We ran GGA-PBEsol on HfZr2TiO8 [Cmmm] and found that its V/N is 12 Å³/atom.
We ran HSE on Co₄Mn₃Ge [I4/mmm, no. 139] (remark: doubtful) and found that its V/N is 13 Å³/atom.